compound & case & theory & C-H-Si angle [deg] \\
\hline
zinc blende silicon carbide & H interstitial defect, 3C polytype, charge +1, Cs symmetry, atom: the defect's H, with 1 C and 1 Si as neighbours & r2SCAN & 88 \\